Simulation summary

| crystal | symmetry | case | functional | remark | result |
|---|---|---|---|---|---|
| fluorinated monoclinic HfO$_{2}$($\bar{1}$11) surface (18.3 F/nm²) | - | C atom (bonded to 2 C and F; one of 2 alike) of intact adsorbed hexafluorobutadiene, coverage 0.76 per nm² | r²SCAN ΔSCF on r²SCAN+rVV10 geometries | its lab check passed, but had no case like this; the surface is metastable, as it has a lower form | core-level C 1s binding energy (from the vacuum level of the adsorbate-free surface, calibrated to one measured line) 293.61 eV |
| polar orthorhombic (Pca21) HfO$_{2}$ with La on 6.25% of the cation sites and compensating vacancies on 1.56% of the O sites | - | clamped to the polar phase's (001) plane at -2% biaxial strain, in its own lowest orientation, one quasi-random Hf30La2O63 cell | r²SCAN+rVV10 | not checked against measurements | energy relative to the polar Pca21 film -23.3 meV per formula unit |
| the aqueous cleavage of the Sn-O bond of Sn(OH)-OSnOH (a cluster model of SnO) by HCl | - | 3 further explicit waters, etchant at 1 mol/L, its parts already together, a path on which the metal first binds the new group | ωB97M-V/SMD//B3LYP-D4 | this method missed its lab check; rough, as its top isn't a saddle; the metal has fewer neighbors than in many solids, so may react far more easily than its film; the metal may hold too few waters; ωB97M-V's barriers on metals are below measured ones; forms with a further bridge, which can be much lower, were left out | Gibbs energy barrier at 25 °C (largest rise from the reactants or any minimum reached first) 21.6 kJ/mol; log10 of the Eyring rate per bond in s⁻¹ (25 °C, 1 mol/L of preassociated etchant) 9.0 |
| Co | Fm$\bar{3}$m, No. 225 | B step (close-packed, with a triangular microfacet) on the (111) surface, unreconstructed, one layer high, from the vicinal (775) surface with terraces 13.4 Å wide | LDA on rescaled PBEsol geometries | the same calculation in r2SCAN+rVV10 missed its lab check | step formation energy per period 497 meV; step formation energy per length 205.2 meV/Å |
| amorphous GaZnO_x (Ga/Zn = 2/1) | - | O atom (of a hydroxyl; neighbours Ga at 1.87 Å (which has 4 O), Zn at 2.06 Å (4 O), Ga at 2.32 Å (6 O); H at 0.979 Å; 0.98 Å from the defect) at an O vacancy holding two H (charge +2; as one H on metal and a hydroxyl; the missing O was bonded to 2 Ga and 1 Zn; nearest metals Ga at 1.7 Å, Zn at 2.0 Å, Ga at 2.5 Å, Zn at 2.9 Å and Ga at 3.1 Å) | HSE06 ΔSCF on r²SCAN geometries | a learned potential made the glass; includes a lasting rearrangement of the glass; without the cell's charged background, about 0.2 eV higher per unit of positive charge | core-level O 1s binding-energy shift (relative to its element's mean in the defect-free film) 1.74 eV |
| splitting of Sc(OH)$_{2}$(H$_{2}$O)-OSc(OH)$_{2}$(H$_{2}$O) (Sc$_{2}$O$_{3}$ model cluster) at the Sc–O bond by H$_{2}$O$_{2}$ (its O–O bond remaining unbroken) under aqueous conditions | - | 3 further explicit waters, etchant at 1 mol/L, a path on which the metal first binds the new group | r²SCAN-D4/SMD//B3LYP-D4 | this method missed its lab check; the metal has fewer neighbors than in many solids, so may react far more easily than its film; the metal may hold too few waters; ωB97M-V's barriers on metals are below measured ones; forms with a further bridge, which can be much lower, were left out | Gibbs energy barrier at 25 °C (largest rise from the reactants or any minimum reached first, even off the path) 44.5 kJ/mol; log10 of the Eyring rate per bond in s⁻¹ (25 °C, 1 mol/L of etchant) 5.0 |
| 4H-SiC | P63mc | B on Si's site next to Ga on Si's site, in its lowest form at each charge | DD-r²SCAN | the pair may not be bound; not checked against measurements | lowest principal value of the elastic dipole (positive if it expands the crystal) (charge -2, Fermi level at the valence band top) -5.3 eV; middle principal value of the elastic dipole (positive if it expands the crystal) (charge -2, Fermi level at the valence band top) -4.2 eV; highest principal value of the elastic dipole (positive if it expands the crystal) (charge -2, Fermi level at the valence band top) 3.6 eV |
| hafnon (HfSiO$_{4}$) | - | Y-on-Hf substitution next to a B-on-Si substitution, in its lowest form at each charge | hybrid DFT (HSE06) | not checked against measurements | lowest principal value of the elastic dipole (positive if it expands the crystal) (charge 0) 4.3 eV; middle principal value of the elastic dipole (positive if it expands the crystal) (charge 0) 9.0 eV; highest principal value of the elastic dipole (positive if it expands the crystal) (charge 0) 12.3 eV |
| AlN(0001) face with θ_OH = 3/4 and θ_H$_{2}$O = 1/4 on the topmost Al sites | - | etch step *Al + *OH + HCl(g) + H2O(g) → *Al-Cl + H2O(g) + H2O(g) (HCl turning OH into H2O, with H2O as the proton's relay), 1.00 nm² cell | HSE06-D3(BJ)//r²SCAN+rVV10 | one edge is a state of the slab's back; other bonds change too; the polar slab has an unscreened field; the product has a lower form; the surface is metastable, as it has a lower form | calculated gap of the thin slab with its surface states (after the step, with any gaseous product gone) 3.85 eV; highest occupied level of the slab (after the step, with any gaseous product gone, relative to vacuum) -7.43 eV; lowest unoccupied level of the slab (after the step, with any gaseous product gone, relative to vacuum) -3.58 eV |
| zinc-blende InP | F-43m | interstitial P, net spin 0 μB at charge +1 and 1 μB at charge 0 | DD-r²SCAN | - | mass-weighted displacement ΔQ between the charge states (+1/0) 15.61 amu^½ Å; largest displacement of an atom between the charge states (+1/0) 1.27 Å |
| clean Cu$_{2}$O(111) slab | - | N atom (bonded to 2 C and Hf) of intact adsorbed HfCp(NMe2)3, coverage 0.81 per nm² | r²SCAN ΔSCF on r²SCAN+rVV10 geometries | not checked against measurements; another termination may be more stable; the surface is metastable, as it has a lower form; partly dissociated, with a bond stretched by over 18% | core-level N 1s binding-energy shift (relative to N bonded to 2 C and Hf in gaseous HfCp(NMe2)3, a mean over 3 such atoms) 0.08 eV; initial-state part of the N 1s shift (relative to N bonded to 2 C and Hf in gaseous HfCp(NMe2)3, a mean over 3 such atoms) 1.42 eV; final-state (screening) part of the N 1s shift (relative to N bonded to 2 C and Hf in gaseous HfCp(NMe2)3, a mean over 3 such atoms) -1.34 eV |
| substitutional Mn on Co sites at the CoSi(001)/TiN(111) interface (B20 CoSi, Ti-terminated TiN) | - | substituting for Co 3.0 Å from the interface plane, one solute atom per 1.15 nm², matched at 6:15 surface cells, rotated by 0°, TiN strained by 1.5% and -2.4% | DFT (r2SCAN) | not checked against measurements; an idealized interface, with no sites tried inside the TiN; r2SCAN probably overstates its magnetism; the host has moments that may be an artifact; the interface was relaxed in a higher electronic state | segregation energy from a substitutional site in bulk CoSi (negative if bound) -0.17 eV |
| amorphous GaZnO_x (Ga/Zn = 1/1) | - | O atom (bonded to 3 Ga; 3.52 Å from the defect) at interstitial H (charge -1; as a hydroxyl; nearest metals Ga at 2.4 Å, Zn at 2.5 Å, Zn at 2.5 Å, Ga at 2.8 Å and Ga at 3.0 Å) | HSE06 on r²SCAN geometries | such values missed their lab check; a learned potential made the glass; metals trap two of the electrons | quadrupole coupling C_Q of ¹⁷O 6.16 MHz |
| HMe-amd adsorbed on Al-terminated NiAl(100) | - | HMe-amd: N,N'-dimethylacetamidine | rev-vdW-DF2 | - | zero-point energy change on adsorption 0.06 eV; net Bader charge on the adsorbate -1.70 e; work function change on adsorption (one adsorbate per 1.0 nm²) -0.95 eV; highest harmonic wavenumber of the adsorbate 3214 cm-1 |
| TiSi$_{2}$ | Cmcm, No. 63 | Si vacancy migration, self-diffusion, axes a < c < b | DFT (r2SCAN) | - | relaxation volume (in the lowest state) -3.3 Å³; relaxation volume (at the transition state) -4.9 Å³ |
| inward diffusion of H at the Ru(10-10) surface | - | the most weakly bound atom of an adsorbed layer of 10.1 H atoms/nm² (7 per cell), with the others left on the surface, from its most stable site on the surface to that up to 2.15 Å deep, no tunneling | rev-vdW-DF2 + harmonic transition-state theory | not checked against measurements | log10 of the rate constant in s⁻¹ (200 °C) 1.4; log10 of the rate constant in s⁻¹ (300 °C) 3.4; log10 of the rate constant in s⁻¹ (400 °C) 4.8 |
| bilayer of GaSe-type Ga2SSe (S-Ga-Ga-Se from the bottom) on PtSe2 in AbC AccA stacking | - | sites lettered from the bottom, anions in capitals, strained to a common lattice | rev-vdW-DF2 | not checked against measurements | calculated band gap 1.2 eV |
| C diffusion along the coherent interface of Rh(111) with Ru(0001) | - | matched at 1:1 surface cells, rotated by 0°, Ru strained by -0.6% and -0.6% | RPBE | the same calculation in r2SCAN missed its lab check; an idealized interface | migration barrier of the interstitial C (along [-101]) 1.47 eV; migration barrier of the interstitial C (along [1-21]) 1.47 eV |
| W(110), with half a layer of O in threefold hollows (2×1) | - | band of the W-O stretch of O bonded to Hf and two W (one mode per cell) at the reacting site after the step HfCl4 → HfCl3* + Cl*, 1.1 nm² cell | rev-vdW-DF2 | the product may have lower forms | mean length of the stretching bonds 2.167 Å |
| α-quartz SiO2 | P3221 | Zr on Si's site next to a vacancy of Si, net spin 0 μB at charge 0 and 1 μB at charge -1 | hybrid DFT (HSE06) | a lower electronic state was found; such values missed their lab check | relaxation energy (charge 0, from the geometry of charge -1) 2.54 eV; relaxation energy (charge -1, from the geometry of charge 0) 4.97 eV |
| diamond cubic Si | Fd$\bar{3}$m, No. 227 | substitutional In dopant next to a substitutional C dopant, charge 0, spin 1/2, about Cs symmetry, nucleus: Si with 3 Si at 2.33 to 2.35 Å and 1 In at 2.56 Å, 4.05 Å from the atom with the most spin | DD-PBE0 on HSE06 geometries | the cell is far too small for this state | net spin on the atom (in its Voronoi cell) 0.009 electrons |
| clean (111) surface of iridium | - | band of the bend of CH bonded to two C and Ru (mixed with the rock of CH2 bonded to two C; the 4th highest in wavenumber of 5 such; 8 modes per cell) at the reacting site after the step Ru(EtCp)2 → C14H17Ru* + H* (Ru(EtCp)2 dissociates at a C-H bond of an ethyl's CH3), 1.0 nm² cell | r²SCAN+rVV10 | such values missed their lab check in r2SCAN+rVV10; the product may have lower forms | harmonic wavenumber (intensity-weighted mean) 897 cm-1; harmonic wavenumber with D in place of H 715 cm-1 |
| amorphous GaZnO_x (Ga/Zn = 5/1) | - | O atom (bonded to 2 Ga and 1 Zn; 3.21 Å from the defect) (the higher in shift of 2 such) at an O vacancy holding one H (charge -1; as H on metal; the missing O was bonded to 3 Ga; nearest metals Ga at 1.6 Å, Ga at 1.7 Å, Ga at 2.1 Å, Ga at 3.2 Å and Ga at 3.6 Å) | DFT (r2SCAN) | not checked against measurements; a learned potential made the glass; metals trap two of the electrons; without the cell's charged background, about 0.2 eV higher per unit of positive charge; with the core hole its sign may differ | initial-state O 1s binding-energy shift (relative to its element's mean in the defect-free film) 0.17 eV; initial-state O 1s binding-energy shift (relative to the same atom without the defect) -0.08 eV |
| amorphous In-Ga oxide (In:Ga = 1:2) | - | O atom (of those within 4 Å) whose 1s level changes most at interstitial H (charge -1) | r²SCAN ΔSCF | not checked against measurements; a learned potential made the glass; without the cell's charged background, about 0.2 eV higher per unit of positive charge; some sites include a lasting rearrangement of the glass; most sites probably have a lower form | core-level O 1s binding-energy shift (relative to its element's mean in the defect-free film, mean over 32 sites) -0.33 eV; core-level O 1s binding-energy shift (relative to its element's mean in the defect-free film, lowest of 32 sites) -1.30 eV; core-level O 1s binding-energy shift (relative to its element's mean in the defect-free film, highest of 32 sites) 0.79 eV; core-level O 1s binding-energy shift (relative to its element's mean in the defect-free film, mean over the 3 sites where it's bonded to 3 Ga) 0.20 eV; core-level O 1s binding-energy shift (relative to its element's mean in the defect-free film, mean over the 6 sites where it's bonded to 2 In and 1 Ga) -0.54 eV; core-level O 1s binding-energy shift (relative to its element's mean in the defect-free film, mean over the 4 sites where it's bonded to 2 In and 2 Ga) -0.22 eV |